Within DFT (PBEsol), Ni$_6$HgSn in R$\bar{3}$m is found to have a formation energy of 0.00 eV/atom. ScNiSb in F$\bar{4}$3m (lattice parameters set to ScPtSb values) was studied in MACE-MPA-0 (machine-learned potential), where its wavenumber of the lowest-lying optical phonon at the Brillouin zone centre (negative if imaginary) equals 153.7 cm⁻¹.